Q: What does PBEsol on HSE06 geometries give for Au on Si's site next to interstitial Na in diamond cubic Si (space group Fd-3m) (charge -1, spin 1/2, about C1 symmetry, nucleus: Au with 4 Si at 2.33 to 2.50 Å and 1 Na at 2.57 Å, part of the defect, 2.5 Å from the atom with the most spin) (remark: transition-metal guests' couplings missed their lab check; the orbital term is left out, and may be large)?
A: The A_iso(¹⁹⁷Au) is -1.92 MHz and the b(¹⁹⁷Au) (A_∥ = A_iso + 2b) is 13.5 MHz.